Simulation summary

formula, symmetry, system, method, remark, result
Bi3Sb5, Cm, Cm order with 58% unlike pairs, PBE0, doubtful: it includes the strain energy of another functional's geometry, E − E(R3m ordering) -1.377 meV/atom
tetragonal InGe, "I4̄m2, tetragonal", -, DFT-PBEsol, -, mean density of states in a window of roughly ±0.2 eV centred on EF 0.488 states/eV per atom; average electron speed at the Fermi level 10.35 10⁵ m/s
orthorhombic barium titanate, -, +4.5% uniaxial strain along [100], GLLB-SC, -, hole effective mass mh* harmonically averaged over directions 1.410 m0
CsCu3S2, P-3m1, -, DFT (r2SCAN), -, calculated minimum direct band gap 1.965 eV
Sn3SSe2, P-3m1, -, DFT-PBEsol, -, bulk modulus K 58 GPa
rhombohedral Nb₄MoN₅, "R3̄m, rhombohedral", -, DFT-PBEsol, -, volume per atom 10.4 Å³/atom
monoclinic In₄Ga₃P₆As, "Cm, monoclinic", +1.12% shear strain between [010] and [100], DFT-PBEsol, -, strain energy 0.443 meV/atom; τ_shear 0.541 GPa
TlGaSSe, P-6m2, -, DFT (LDA), -, E_f -0.38 eV per atom